Computed values

According to rev-vdW-DF2, the SiCl<sub>2</sub>CH<sub>3</sub> adsorbate on Co(0001) has a shortest interfacial Si–Co bond, adsorbate Si to surface Co of 2.19 Å, a shortest interfacial Cl–Co bond, adsorbate Cl to surface Co of 2.48 Å, a C-H bond length of the adsorbed species of 1.10 Å, a C-Si bond length of the adsorbed species of 1.87 Å and a Si-Cl bond length of the adsorbed species of 2.21 Å.
At the PBE0-D3(BJ) on r²SCAN+rVV10 geometries level, the reaction Si-O + H2S → Si-SH + H-O of one molecule with one Si-O bond in glassy SiO<sub>2</sub> (single typical site: bond length 1.62 Å, Si under attack with 4 O neighbors, departing O with 2 Si neighbors and a bond angle of 142°) (remark: the same calculation in r2SCAN+rVV10 missed its lab check on reaction energies; a learned potential made the glass) shows a reaction energy relative to the gas-phase molecule and the pristine glass (negative = exothermic) of 1.46 eV.
At the ωB97M-V//ωB97X-D3(BJ) level, the gas-phase dissociative ionization e⁻ + MoMeF3 → MoF3⁺ + CH3 + 2 e⁻ (remark: not checked against measurements) shows a thermochemical threshold E<sub>th</sub>(0 K) of 11.79 eV.
According to LDA, rutile-phase TiO<sub>2</sub> containing 1 Mg in place of Ti and 1 vacant O site per 8 formula units (coherent (110) epitaxy on IrO<sub>2</sub>, most stable of the configurations tested, P1, ideal rutile setting with a ≤ b) (remark: the same calculation in r2SCAN+rVV10 missed its lab check; functionals disagree on whether it's polar; for one orientation of the dopants; the cell is polar, so this may be a frozen ferroelectric's response; r2SCAN+rVV10 missed a lab check of how strain shifts anatase's soft mode; undoped rutile TiO2 comes out much too soft) has a frequency of the a-polarised soft phonon of 46 cm^-1, a b-axis soft-mode frequency of 46 cm^-1, a soft-mode wavenumber along c of 46 cm^-1, a Δε<sub>soft</sub>/ε<sub>ion</sub> along a of 0.15, a fractional soft-mode contribution to ε<sub>ion</sub> along b of 0.13 and a fractional soft-mode contribution to ε<sub>ion</sub> along c of 0.27.
According to ωB97M-V//ωB97X-D3(BJ), gaseous YCp (name: (cyclopentadienyl)yttrium) (remark: a ground state's spin is unsure) has a cation relaxation energy (E<sub>relaxed</sub> − E<sub>neutral</sub> geometry) of -0.06 eV and an E(anion, optimized) − E(anion, neutral geometry) of -0.03 eV.
According to HSE06, Al-site Ge in w-aluminum nitride (net magnetization 0 μB (q = +1), 1 μB (q = 0)) (remark: one charge is never the lowest (negative U)) has a mass-weighted atomic displacement between the relaxed +1 and 0 charge states of 2.31 amu^½ Å and a maximum atomic displacement between charge states +1 and 0 of 0.19 Å.
At the ωB97M-V//ωB97X-D3(BJ) level, gaseous TiO(OH) (name: hydroxooxotitanium) (remark: not checked against measurements; a ground state's spin is unsure) shows an adiabatic EA of 1.04 eV.
At the HSE06 on r²SCAN geometries level, an In atom (bonded to 5 O at 2.07 to 2.32 Å) in amorphous indium gallium zinc oxide with an atomic ratio of In:Ga:Zn = 3:1:1 (undefected host, quenched structure no. 4) (remark: such values missed their lab check, which had only other elements; a learned potential made the glass; the sign means little, as η is near 1) shows a ¹¹⁵In C_Q of 212 MHz.
At the a collision-limit estimate on PBE0-D3(BJ) level, the gas-phase reaction [Y(NEt2)3]2 → 2 Y(NEt2)3 (remark: not checked against measurements) shows a log₁₀ of the upper-bound high-pressure-limit rate coefficient in s⁻¹ at 200 °C of -3.4, a log₁₀ of the upper-bound high-pressure-limit rate coefficient in s⁻¹ at 300 °C of 0.8 and a log₁₀ of the upper-bound high-pressure-limit rate coefficient in s⁻¹ at 400 °C of 3.6.
At the PBEsol ΔSCF on r²SCAN+rVV10 geometries level, an I atom (bonded to Hf, and to Al of the surface; one of 3 alike) of intact adsorbed HfI4 on clean α-Al<sub>2</sub>O<sub>3</sub>(0001) slab (surface concentration Γ = 0.73 nm⁻²) (remark: its lab check passed, but had no case like this; at best metastable, as a reacted form is lower) shows an I 3d5/2 core-level binding energy (CLBE, from the surface's pre-adsorption vacuum level, aligned to one measured peak) of 624.95 eV.
According to transition-state theory on rev-vdW-DF2//r²SCAN+rVV10, HfCl4 adsorbed on a full inhibitor layer of acetylacetone (enol) (bound by Hacac → C5H7O2* + ½ H2; 3.3 per nm²) on bare (110) face of molybdenum (surface cell area 1.54 nm², p = 10 Pa) (remark: not checked against measurements; with estimated vibrations) has a log10 θ<sub>eq</sub> of the intact molecule at 250 °C, neglecting reactions of -9.5.
According to HISS, an O vacancy near the interface of amorphous Al2O3 on amorphous In3GaZn2O8 (5.4 Å into the amorphous In3GaZn2O8 from interface 1, at a site bonded to 3 In + 1 Zn, Fermi level at the VBM of amorphous In3GaZn2O8, against O2 molecules) (remark: one site in one model; a charge may be bound only by the small cell; not checked against measurements) has a defect formation energy E<sub>f</sub> for q = +1 of 1.11 eV.